hexagonal KSn₂ (space group P6₃/mmc) by r2SCAN -> V/N 31.1 Å3/atom
tetragonal Ca₂Pt₇GaP₃ (space group I4̄m2) by r2SCAN -> g(E_F) 0.31 per eV per atom